Calculated properties

* Pnnm RuSb2(110) on Fm-3m CaF2(110), fit 3: r2SCAN+rVV10 work of separation per unit area 0.344 J m⁻², minimum atom–atom distance between film and substrate 2.37 Å, potential step due to the interface dipole 1.07 eV
* In0.3125Ga0.6875As0.75P0.25/Al0.25Ga0.75As0.8125P0.1875 interface, strained to GaAs (001): HSE06+SOC CBO (Al0.25Ga0.75As0.8125P0.1875 − In0.3125Ga0.6875As0.75P0.25) 0.416 eV, VBO (In0.3125Ga0.6875As0.75P0.25 − Al0.25Ga0.75As0.8125P0.1875) 0.189 eV, calculated energy gap of In0.3125Ga0.6875As0.75P0.25 1.16 eV, calculated energy gap of Al0.25Ga0.75As0.8125P0.1875 1.77 eV
* PtSe2(0001)/cubic GeTe(111) contact: r2SCAN+rVV10 with HSE06 band edges (remark: this method failed a lab check: a barrier's change between two metals on one substrate) ΦBn 0.384 eV, ΦBp -0.102 eV
* MnGa(110) on CaO(100): r2SCAN+rVV10 (remark: this method failed a lab check: work of separation) work of separation per unit area 0.525 J m⁻²
* Zr on GaP(110): r2SCAN meta-GGA interfacial energy σ -1.89 J m⁻²
* P-3m1 MgBr2(0001) on P42/mnm TiO2(110): r2SCAN+rVV10 work of separation per unit area 0.226 J m⁻², minimum atom–atom distance between film and substrate 3.09 Å, potential step due to the interface dipole -0.0242 eV
* FePt(101) on SrAl4O7(100): r2SCAN+rVV10 minimum atom–atom distance between film and substrate 1.86 Å, potential step due to the interface dipole 1.97 eV
* Fm-3m KI(100) on Fd-3m Ge(111), fit 2: r2SCAN+rVV10 with HSE06 band edges VBO (KI − Ge) -2.94 eV, CBO (KI − Ge) 1.10 eV